formula & space group & case & functional & remark & result \\
\hline
peroxide O-O dimer (self-trapped holes, defect charge +2) in amorphous In-Zn-O (1:2 In:Zn) & - & on atoms within a few Å of an O site at the top of the valence band, originally bonded to Zn at 1.89 Å, Zn at 2.00 Å, In at 2.17 Å, In at 2.51 Å & DD-PBE0 & a learned potential made the glass; not checked against measurements, and a related check on crystals missed; a single hole may be bound too weakly; one site in one model; includes a lasting rearrangement of the glass & transition level ε(2+/+) measured down from the CBM 1.39 eV; transition level ε(2+/+) measured from the VBM 1.30 eV \\
Ti3SiC2 & P63/mmc & Al_Si & DFT-r2SCAN & - & partial charge on aluminum from Bader analysis -0.26 e; local magnetic moment on Al 0.0 μB; defect relaxation volume 3.4 Å3; closest Al-Ti contact 2.74 Å; closest Al-Si contact 2.98 Å \\
aqueous reaction Si(OH)3-NHSiH3 + HF2⁻ (Si–N scission, SiN_x cluster model) & - & explicit solvation by 3 further H2O, 1 mol dm⁻³ etchant, by an associative mechanism & ωB97M-V/SMD//B3LYP-D4 & this method missed its lab check & ΔG of the product complex vs. separated reactants (25 °C) -34.7 kJ mol⁻¹ \\
HF adsorption on AlN(10-10) bearing Al–NH2 and N–H terminations, one per top atom & - & coverage 1.08 per nm², reacted: split into F (unbound) and H (on N), 1 F-H bond opened & rev-vdW-DF2//r2SCAN+rVV10 & not checked against measurements & reactive adsorption energy E_ads vs. gas-phase adsorbate (more negative = stronger binding) -1.05 eV \\